Relaxed structures from a DFT study of Ruddlesden-Popper Sr4Ti3O10 with 1 Ba for Sr in 2 formula units; stress-free

They can include metastable forms, forms that only their symmetry keeps from distorting, and reference structures, such as a clean host or a free molecule. Many lattices were held, and may come from another functional. Learned potentials proposed many of the starting structures, and made any amorphous part.

A crystal, started in the Ruddlesden–Popper n = 3 structure (1 Ba, 20 O, 7 Sr and 6 Ti atoms), loosely relaxed in PBEsol with the lattice free:
34
Lattice="3.8981 3.8968 -0.0006 3.8982 -3.8969 -0.0002 -1.9475 -1.9477 -14.1134" pbc="T T T"
O 1.819 -3.889 -14.103
O 3.902 -2.077 -14.108
Ti 1.926 -1.949 -14.106
O 0.003 -1.803 -14.107
O 2.089 0.009 -14.11
Sr 3.881 -3.896 -12.191
O 1.953 -1.936 -12.158
O 5.851 -1.944 -12.167
Sr 3.884 0 -12.192
O 1.981 -3.885 -10.216
O 0.004 -1.975 -10.212
Ti 1.936 -1.947 -10.172
O 3.893 -1.909 -10.211
Ti 5.833 -1.948 -10.204
O 1.915 0.002 -10.208
Sr 3.887 -3.895 -8.437
Sr 3.89 0.004 -8.435
O 5.852 -1.936 -8.29
O 1.949 -1.944 -8.208
O 3.895 -3.894 -5.879
O 3.895 0.008 -5.877
Ba 5.839 -1.945 -5.762
Sr 1.939 -1.945 -5.684
Ti 3.886 -3.895 -3.926
O 3.89 -1.944 -3.873
O 1.945 -0.026 -3.873
Ti 3.886 0.002 -3.919
O 5.844 0.036 -3.874
O 3.896 1.955 -3.869
O 3.899 -3.887 -1.94
Sr 1.935 -1.948 -1.927
Sr 5.829 -1.948 -1.923
O 3.898 0.004 -1.939
Ti 7.772 -0.005 -0.009

A crystal, started in the Ruddlesden–Popper n = 3 structure (BaSr7Ti6O20), relaxed in PBEsol with the lattice free:
{"group": "Amm2", "cell": {"a": 5.52, "b": 5.519, "c": 28.071}, "sites": [["Ba", "2a", 0, 0, 0.0674], ["O", "2a", 0, 0, 0.2889], ["O", "2a", 0, 0, 0.4284], ["O", "2a", 0, 0, 0.5679], ["O", "2a", 0, 0, 0.7087], ["O", "2b", 0.5, 0, 0.068], ["O", "2b", 0.5, 0, 0.2087], ["O", "2b", 0.5, 0, 0.789], ["O", "2b", 0.5, 0, 0.9284], ["O", "8f", 0.2499, 0.2499, 0.8592], ["O", "8f", 0.2517, 0.2483, 0.639], ["O", "8f", 0.2519, 0.2481, 0.4971], ["Sr", "2a", 0, 0, 0.2015], ["Sr", "2a", 0, 0, 0.7965], ["Sr", "2a", 0, 0, 0.9294], ["Sr", "2b", 0.5, 0, 0.2965], ["Sr", "2b", 0.5, 0, 0.4297], ["Sr", "2b", 0.5, 0, 0.5668], ["Sr", "2b", 0.5, 0, 0.7013], ["Ti", "2a", 0, 0, 0.358], ["Ti", "2a", 0, 0, 0.4976], ["Ti", "2a", 0, 0, 0.6399], ["Ti", "2b", 0.5, 0, 0.1399], ["Ti", "2b", 0.5, 0, 0.858], ["Ti", "2b", 0.5, 0, 0.9976]]}

A crystal, started in the Ruddlesden–Popper n = 3 structure (BaSr7Ti6O20), relaxed in r2SCAN+rVV10 with the lattice free:
{"group": "Amm2", "cell": {"a": 5.527, "b": 5.527, "c": 28.16}, "sites": [["Ba", "2a", 0, 0, 0.0674], ["O", "2a", 0, 0, 0.2892], ["O", "2a", 0, 0, 0.4284], ["O", "2a", 0, 0, 0.5678], ["O", "2a", 0, 0, 0.7085], ["O", "2b", 0.5, 0, 0.0679], ["O", "2b", 0.5, 0, 0.2085], ["O", "2b", 0.5, 0, 0.7893], ["O", "2b", 0.5, 0, 0.9285], ["O", "8f", 0.2499, 0.2499, 0.8594], ["O", "8f", 0.2518, 0.2482, 0.6389], ["O", "8f", 0.2521, 0.2479, 0.4969], ["Sr", "2a", 0, 0, 0.2017], ["Sr", "2a", 0, 0, 0.7964], ["Sr", "2a", 0, 0, 0.9293], ["Sr", "2b", 0.5, 0, 0.2964], ["Sr", "2b", 0.5, 0, 0.4296], ["Sr", "2b", 0.5, 0, 0.5669], ["Sr", "2b", 0.5, 0, 0.7015], ["Ti", "2a", 0, 0, 0.3583], ["Ti", "2a", 0, 0, 0.4975], ["Ti", "2a", 0, 0, 0.6398], ["Ti", "2b", 0.5, 0, 0.1398], ["Ti", "2b", 0.5, 0, 0.8582], ["Ti", "2b", 0.5, 0, 0.9975]]}

A crystal, started in the Ruddlesden–Popper n = 3 structure (BaSr7Ti6O20), relaxed in LDA with the lattice free:
{"group": "Amm2", "cell": {"a": 5.469, "b": 5.468, "c": 27.812}, "sites": [["Ba", "2a", 0, 0, 0.0675], ["O", "2a", 0, 0, 0.2887], ["O", "2a", 0, 0, 0.4283], ["O", "2a", 0, 0, 0.568], ["O", "2a", 0, 0, 0.7089], ["O", "2b", 0.5, 0, 0.068], ["O", "2b", 0.5, 0, 0.2089], ["O", "2b", 0.5, 0, 0.7888], ["O", "2b", 0.5, 0, 0.9284], ["O", "8f", 0.2499, 0.2499, 0.8593], ["O", "8f", 0.2518, 0.2482, 0.6389], ["O", "8f", 0.252, 0.248, 0.497], ["Sr", "2a", 0, 0, 0.2016], ["Sr", "2a", 0, 0, 0.7964], ["Sr", "2a", 0, 0, 0.9292], ["Sr", "2b", 0.5, 0, 0.2965], ["Sr", "2b", 0.5, 0, 0.4296], ["Sr", "2b", 0.5, 0, 0.5669], ["Sr", "2b", 0.5, 0, 0.7014], ["Ti", "2a", 0, 0, 0.358], ["Ti", "2a", 0, 0, 0.4976], ["Ti", "2a", 0, 0, 0.6399], ["Ti", "2b", 0.5, 0, 0.1399], ["Ti", "2b", 0.5, 0, 0.858], ["Ti", "2b", 0.5, 0, 0.9976]]}
